Computed values

r2SCAN+rVV10, against HSE06's band edges run on tetragonal MgAl₂Se₄ (I4̄, No. 82), beryllium dopant on an aluminum site (Be_Al) finished: defect's donor level, below the conduction-band bottom = 3.07 eV